* TiGe2O6 (P312): HSE06 computed least direct gap 3.84 eV, computed band gap with spin-orbit coupling 3.84 eV, density 5.61 g/cm³, energy above competing phases 67 meV/atom
* cubic Ag₃NbSe₂S₂ (F4̄3m): HSE06 computed least direct gap 2.49 eV, computed band gap with spin-orbit coupling 2.36 eV, density 4.45 g/cm³, energy above competing phases 0 meV/atom
* monoclinic Ag₂Al₂SeS₃ (C2): HSE06 computed least direct gap 2.95 eV, computed band gap with spin-orbit coupling 2.93 eV
* Na2AuB5O9 (P212121): HSE06 computed least direct gap 4.80 eV
* rhombohedral TlBiO₃ (thallium bismuth oxide) (R3̄): HSE06 computed least direct gap 1.96 eV
* tetragonal CdIn₂SnAs₄ (cadmium indium tin arsenide) (I4̄2m): HSE06+D3 computed least direct gap 0.51 eV, computed band gap with spin-orbit coupling 0.41 eV, density 5.80 g/cm³, energy above competing phases 2 meV/atom
* tetragonal In₂TiTe₄ (indium titanium telluride) (I4̄): HSE06 computed least direct gap 1.34 eV
* tetragonal Na₂ZnSiSe₃S (P4̄m2): HSE06 computed least direct gap 3.20 eV
* monoclinic Ca₃CdZnAs₂S₂ (P2₁/m): HSE06 computed least direct gap 1.69 eV
* trigonal CaAs₂O₆ (P3̄1m): HSE06 computed least direct gap 6.09 eV, computed band gap with spin-orbit coupling 5.78 eV
* orthorhombic Cs₃K(SO₄)Te (Pmc2₁): HSE06 computed least direct gap 3.22 eV, density 3.80 g/cm³, energy above competing phases 9 meV/atom
* Zn24Se6S17 (Pm): HSE06 computed least direct gap 2.85 eV